Computed values

optB88-vdW run on 2H-BaNiO3 [P63/mmc], Ir substituting for Ni, 1 in 6 finished: net magnetic moment of the simulation cell (spin only) = 1 μB, largest atomic spin magnetic moment = 0.606 μB
vdW-DF2 run on BaLa₂FeS₅ [I4/mcm, No. 140], neutral Va_La, supercell of 36 atoms finished: net magnetic moment of the simulation cell (spin only) = 19 μB, largest atomic spin magnetic moment = 3.323 μB
DFT-PBEsol run on CuBC₄N₄ [P4̄3m, No. 215], Ni_Cu, on 1 of 4 sublattice sites finished: net magnetic moment of the simulation cell (spin only) = 1 μB, largest atomic spin magnetic moment = 0.899 μB
DFT (r2SCAN) run on ordered Ga₀.₇₅Al₀.₂₅P₀.₇₅Sb₀.₂₅ [Pmm2, No. 25], neutral Al_Sb, supercell of 32 atoms (remark: doubtful: the moment doesn't fit the electron count, so bands are partly filled on this k-mesh) finished: net magnetic moment of the simulation cell (spin only) = 0.667 μB, largest atomic spin magnetic moment = 0.080 μB
OFR2 run on ZnAs₂ [P2₁/c, No. 14], Mn_As (site 3 of 4), on 1 of 16 sublattice sites finished: net magnetic moment of the simulation cell (spin only) = 4 μB, largest atomic spin magnetic moment = 3.897 μB
DFT (r2SCAN) run on ordered Mg₀.₅Cd₀.₅S₀.₇₅Te₀.₂₅ [R3m, No. 160], Bi_Te, on 1 of 4 sublattice sites (remark: doubtful: the moment doesn't fit the electron count, so bands are partly filled on this k-mesh) finished: net magnetic moment of the simulation cell (spin only) = 0.778 μB, largest atomic spin magnetic moment = 0.261 μB
BEEF-vdW run on FrLiWO₄ [I4̄, No. 82], Cd_Li, on 1 of 4 sublattice sites finished: net magnetic moment of the simulation cell (spin only) = 1.001 μB, largest atomic spin magnetic moment = 0.289 μB
DFT-PBEsol run on Mg₂SiO₄ [Cmc2₁, No. 36], Au_Si, on 1 of 10 sublattice sites (remark: doubtful: the cell isn't fully relaxed) finished: net magnetic moment of the simulation cell (spin only) = 1 μB, largest atomic spin magnetic moment = 0.379 μB
hybrid DFT (HSE06) run on CaNi₄O₈ [R3̄m, No. 166], Co_Ni (site 1 of 2), on 1 of 8 sublattice sites finished: net magnetic moment of the simulation cell (spin only) = 3 μB, largest atomic spin magnetic moment = 1.727 μB
rev-vdW-DF2 run on InSnVBr₆ [P312, No. 149], Se_Br, on 1 of 18 sublattice sites finished: net magnetic moment of the simulation cell (spin only) = 5 μB, largest atomic spin magnetic moment = 2.045 μB
DFT (r2SCAN) run on BaYF5 [P4/mmm], Gd substituting for Y, 1 in 4 finished: net magnetic moment of the simulation cell (spin only) = 7 μB, largest atomic spin magnetic moment = 6.752 μB
DFT-PBEsol run on ordered Mg₀.₂₅Cd₀.₇₅Te [Amm2, No. 38], Bi_Cd (site 1 of 2), doped with 16.7% bismuth (remark: doubtful: the moment doesn't fit the electron count, so bands are partly filled on this k-mesh) finished: net magnetic moment of the simulation cell (spin only) = 0.562 μB, largest atomic spin magnetic moment = 0.183 μB
DFT-PBEsol run on Co20Al3B6 [Fm-3m], Se substituting for B, 1 in 6 (remark: doubtful) finished: net magnetic moment of the simulation cell (spin only) = 15.78 μB
hybrid DFT (HSE06) run on K₂Li₂ZrTe₄ [C2, No. 5], Y_Zr, on 1 of 4 sublattice sites (remark: doubtful) finished: net magnetic moment of the simulation cell (spin only) = 0.500 μB, largest atomic spin magnetic moment = 0.099 μB
DFT (r2SCAN) run on K₂NaBP₂ [C2/m, No. 12], neutral Va_K (8-fold site), supercell of 36 atoms (remark: doubtful) finished: net magnetic moment of the simulation cell (spin only) = 0.276 μB, largest atomic spin magnetic moment = 0.018 μB
DFT (r2SCAN) run on MnIn₂S₂Se₂ [C2, No. 5], neutral Mn_In (site 1 of 2), supercell of 35 atoms finished: net magnetic moment of the simulation cell (spin only) = 29 μB, largest atomic spin magnetic moment = 4.360 μB